Simulation summary

Task: estimate the r2SCAN+rVV10 result for Ba2RuCl6 (space group Fm-3m, No. 225).
Answer: heat of formation -2.22 eV atom⁻¹

Q: What does GGA-PBEsol give for MgAu2RhO4 (space group P2/m, No. 10)?
A: The heat of formation is -1.06 eV atom⁻¹.

Task: estimate the GGA-PBE result for CePtIn (space group Pnma, No. 62).
Answer: heat of formation -0.87 eV atom⁻¹

Q: What does r2SCAN meta-GGA give for Sr2Sc2B2O5(BO3)2 (space group P-1)?
A: The heat of formation is -3.17 eV atom⁻¹.

Task: estimate the r2SCAN meta-GGA result for LiMgAuSn (space group F-43m, No. 216).
Answer: heat of formation -0.32 eV atom⁻¹

Q: What does r2SCAN meta-GGA give for Ba7O2(O2)5 (space group I4/mmm, No. 139)?
A: The heat of formation is -2.22 eV atom⁻¹.

Task: estimate the r2SCAN+rVV10 result for LiCa3Mg (space group R3m, No. 160).
Answer: heat of formation -0.01 eV atom⁻¹

Q: What does r2SCAN meta-GGA give for CsCr5Se8 (space group C2/m, No. 12)?
A: The heat of formation is -0.93 eV atom⁻¹.

Q: What does r2SCAN meta-GGA give for NaPrTc2O6 (space group Pmn21)?
A: The heat of formation is -2.28 eV atom⁻¹.

Q: What does r2SCAN+rVV10 give for Li4CaEuSi2 (space group R-3m)?
A: The heat of formation is -0.36 eV atom⁻¹.

Task: estimate the r2SCAN meta-GGA result for Ca3GdSbTe3 (space group Pm-3m, No. 221).
Answer: heat of formation -1.63 eV atom⁻¹

Q: What does r2SCAN meta-GGA give for KInI4 (space group I-4, No. 82)?
A: The heat of formation is -1.00 eV atom⁻¹.

Task: estimate the r2SCAN meta-GGA result for Pb2CuF6 (space group P2_1, No. 4).
Answer: heat of formation -2.30 eV atom⁻¹

Q: What does GGA-PBE give for Y4Cu7Be2Si7 (space group P1)?
A: The heat of formation is -0.55 eV atom⁻¹.

Q: What does r2SCAN meta-GGA give for K4MnN3 (space group P-1)?
A: The heat of formation is -0.26 eV atom⁻¹.

Q: What does r2SCAN+rVV10 give for Na2AgGdBr6 (space group C2, No. 5)?
A: The heat of formation is -1.63 eV atom⁻¹.

Q: What does r2SCAN meta-GGA give for CsPdF3 (space group P63/mmc)?
A: The heat of formation is -2.13 eV atom⁻¹.

Q: What does r2SCAN+rVV10 give for Mn2O(OH)Br2 (space group Pm, No. 6)?
A: The heat of formation is -1.38 eV atom⁻¹.

Task: estimate the r2SCAN meta-GGA result for Th2Pa7Co6 (space group R-3, No. 148).
Answer: heat of formation -0.11 eV atom⁻¹

Task: estimate the GGA-PBE result for B2 FeRh (space group Pm-3m).
Answer: heat of formation -0.07 eV atom⁻¹

Task: estimate the r2SCAN meta-GGA result for lithium fluoride (LiF) (space group R3m, No. 160).
Answer: heat of formation -3.15 eV atom⁻¹
Measurements on LiF (Fm-3m) find a formation enthalpy of -145.7 kcal/mol, or -3.159 eV/atom (298 K).

Task: estimate the r2SCAN+rVV10 result for NaAgCu2O4 (space group C2/m, No. 12).
Answer: heat of formation -0.85 eV atom⁻¹

Task: estimate the r2SCAN meta-GGA result for Lu2O2(SO3) (space group Cc).
Answer: heat of formation -2.87 eV atom⁻¹

Task: estimate the r2SCAN meta-GGA result for magnesium telluride (MgTe) (space group P4_2/mnm, No. 136).
Answer: heat of formation -1.03 eV atom⁻¹
In experiments on MgTe (wurtzite (B4), P63mc), the formation enthalpy is -208 kJ/mol (298 K).

Q: What does GGA-PBE give for silver metavanadate (AgVO3) (space group C2/m, No. 12)?
A: The heat of formation is -1.67 eV atom⁻¹.

Q: What does GGA-PBE give for BaB2O3F2 (space group R32, No. 155)?
A: The heat of formation is -2.84 eV atom⁻¹.

Q: What does GGA-PBE give for LiZn4As3 (space group R-3m, No. 166)?
A: The heat of formation is -0.26 eV atom⁻¹.

Task: estimate the r2SCAN meta-GGA result for Co2In2Cr7S16 (space group R3m).
Answer: heat of formation -0.90 eV atom⁻¹

Q: What does GGA-PBE give for CeW4B5 (space group Cmcm, No. 63)?
A: The heat of formation is -0.38 eV atom⁻¹.

Task: estimate the r2SCAN+rVV10 result for Y2MnS4 (space group Cmc2_1, No. 36).
Answer: heat of formation -2.02 eV atom⁻¹

Task: estimate the r2SCAN+rVV10 result for U3CuSb5 (space group P6_3/mcm, No. 193).
Answer: heat of formation -0.44 eV atom⁻¹

Q: What does r2SCAN+rVV10 give for RbV3Sb5 (space group P6/mmm, No. 191)?
A: The heat of formation is -0.32 eV atom⁻¹.